First-principles data

- TiS [P-6m2], neutral S vacancy, 36-atom cell: r²SCAN avg. 1NN radial relaxation around the defect (+ outward, − inward) 0.007 Å, greatest distance moved by any host atom 0.053 Å
- TaCu2LaBa2O8 [P4/mmm], neutral oxygen-site vacancy (V_{O}) (next to 2 Ta), 28-site supercell: r²SCAN avg. 1NN radial relaxation around the defect (+ outward, − inward) 0.099 Å, greatest distance moved by any host atom 0.502 Å
- Mo3WN4 [P-3m1], neutral nitrogen-site vacancy (V_{N}) (next to 3 Mo and 3 W), 32-site supercell: PBE avg. 1NN radial relaxation around the defect (+ outward, − inward) -0.015 Å, greatest distance moved by any host atom 0.069 Å
- Al2Ga2GeO8 [C2/m], neutral oxygen-site vacancy (V_{O}) (next to 2 Al and 1 Ge), 26-site supercell: r²SCAN avg. 1NN radial relaxation around the defect (+ outward, − inward) -0.008 Å, greatest distance moved by any host atom 0.232 Å
- NaCl-type CeAs, neutral cerium-site vacancy (V_{Ce}), 32-site supercell: PBEsol avg. 1NN radial relaxation around the defect (+ outward, − inward) 0.042 Å, greatest distance moved by any host atom 0.042 Å
- Mo3WSe8 [P-6m2], neutral selenium-site vacancy (V_{Se}) (site 4 of 4), 48-site supercell: r2SCAN+D3(BJ) avg. 1NN radial relaxation around the defect (+ outward, − inward) -0.048 Å, greatest distance moved by any host atom 0.052 Å
- Cd3SSeTe [P3m1], neutral cadmium-site vacancy (V_{Cd}) (next to 3 S and 1 Se), 24-site supercell: r²SCAN avg. 1NN radial relaxation around the defect (+ outward, − inward) -0.034 Å, greatest distance moved by any host atom 0.223 Å
- Pb2MgS2Se [C2/m], neutral lead-site vacancy (V_{Pb}), 30-site supercell: PBE avg. 1NN radial relaxation around the defect (+ outward, − inward) 0.084 Å, greatest distance moved by any host atom 0.198 Å
- MgNaBO3 [C2/c], neutral boron-site vacancy (V_{B}), 36-site supercell: r²SCAN avg. 1NN radial relaxation around the defect (+ outward, − inward) -0.053 Å, greatest distance moved by any host atom 0.516 Å
- TaW5Mo2 [Pm], neutral W vacancy (next to 1 Mo, 1 Ta and 6 W), 32-atom cell: r²SCAN avg. 1NN radial relaxation around the defect (+ outward, − inward) -0.033 Å, greatest distance moved by any host atom 0.096 Å
- AlCuTa2 [Pmmm], neutral antisite tantalum on the copper sublattice (Ta_{Cu}), 32-site supercell: PBEsol avg. 1NN radial relaxation around the defect (+ outward, − inward) 0.029 Å, greatest distance moved by any host atom 0.042 Å
- MoWGe2Si2 [P4mm], neutral silicon-site vacancy (V_{Si}) (next to 5 Ge, 4 Mo and 1 W), 24-site supercell: PBEsol avg. 1NN radial relaxation around the defect (+ outward, − inward) -0.033 Å, greatest distance moved by any host atom 0.195 Å